First-principles data

GGA-PBEsol predicts that perovskite-type SrTiO3 ((110) film clamped to the lattice of LaNiO3, space group Imm2, pseudocubic axes a ≤ b) (remark: the same calculation in r2SCAN+rVV10 missed its lab check; functionals disagree on whether it's polar; the cell is polar, so this may be a frozen ferroelectric's response; r2SCAN+rVV10 missed a lab check of how strain shifts anatase's soft mode; omits the quantum motion that keeps real SrTiO3 non-polar) has a soft TO mode frequency for E ∥ a of 62 cm⁻¹, a soft-mode frequency along the b axis of 62 cm⁻¹, a polar soft-mode frequency ωSM along c of 148 cm⁻¹, a Δε_soft/ε_ion along a of 0.30, a fractional soft-mode contribution to ε_ion along b of 0.32 and a soft-mode fraction of the ionic dielectric constant along c of 0.42.
HSE gives the Zr vacancy in monoclinic ZrO2 (charge -3, spin 1/2, about C1 symmetry, nucleus: O with 4 Zr at 2.18 to 2.30 Å and 1 O at 2.20 Å, 2.2 Å from the atom with the most spin) (remark: this charge is never the stable one) an atomic p spin population ρp (PAW sphere) of 0.174 electrons.